Simulation summary

## K₄MnF₆ (R3̄c)
r2SCAN+U results
shear modulus: 19 GPa
Young's modulus: 48 GPa

## chalcopyrite CuGaS₂ (I4̄2d)
r²SCAN results
shear modulus: 39 GPa
Young's modulus: 103 GPa

## AgMg2GaS4 (I-42m)
G0W0@r2SCAN (with r2SCAN's spin-orbit coupling added) results
theoretical least direct gap by G0W0 with spin-orbit coupling: 3.80 eV
theoretical excess of the least direct gap over the band gap by G0W0 with spin-orbit coupling: 0.10 eV

## ilmenite-type ZnTiO₃ (R3̄)
HSE06 results
bulk modulus in HSE06: 192 GPa
shear modulus in HSE06: 60 GPa
Young's modulus in HSE06: 163 GPa

## Ag4Bi2O5 (Pnna)
GW (G0W0@HSE06) results
theoretical band gap: 3.13 eV

## TlCuMnS₂ (I4̄m2), transition: Néel
HSE06 fit to orders, Monte Carlo results
Néel temperature by the fit to orders in HSE06: 203 K

## Sc3RuC4 (Immm)
r²SCAN results
density: 5.13 g/cm³
energy above competing phases: -93 meV/atom
cohesive energy: 6.69 eV/atom
states at Fermi level: 0.33 per eV per atom

## SrCu3Ru4O12 (Im-3)
derived from VASP (r2SCAN) and from the RPA on formation and cohesion (on r2SCAN's orbitals) results
excess of the RPA's formation energy over the functional's: 0.12 eV per atom